Simulation summary

When HfIr2In(100) (I4/mmm) (thickness t = 4.3 Å) is calculated with optB88-vdW (remark: doubtful: it includes the strain energy of another functional's geometry), the surface energy is 1.93 J m-2.
When the (100) surface of CaPdCuGa2 (I-4m2) (6.4 Å film) is calculated with hybrid DFT (HSE06) (remark: doubtful: it includes the strain energy of another functional's geometry), the surface energy is 1.01 J m-2.
When LaAuZn2Ge(100) (I4mm) (thickness t = 6.3 Å) is calculated with DFT-PBEsol (remark: doubtful: the cell's symmetry or starting geometry may have kept it from a lower structure), the surface energy is 1.26 J m-2.
When LaRuNAs(100) (P4/nmm) (thickness t = 4.0 Å) is calculated with HSEsol (remark: doubtful: it includes the strain energy of another functional's geometry), the surface energy is 1.36 J m-2.
We ran vdW-DF3-opt1 on half-Heusler TiIrAs(110) (F-43m) (thickness t = 8.3 Å) (remark: doubtful: it includes the strain energy of another functional's geometry) and found that its surface energy is 1.98 J m-2.
When In2GaNSb2(11-20) (P3m1) (thickness t = 4.1 Å) is calculated with r2SCAN+D3(BJ)+SOC (remark: doubtful: it includes the strain energy of another functional's geometry), the surface energy is 0.31 J m-2.
When Sr4ZnIn3(110) (P4/mmm) (thickness t = 11.1 Å) is calculated with DFT (LDA) (remark: doubtful: it includes the strain energy of another functional's geometry), the surface energy is 0.72 J m-2.
When YPdGa(001) (Pnma) (thickness t = 7.5 Å) is calculated with DFT (r2SCAN), the surface energy is 1.57 J m-2.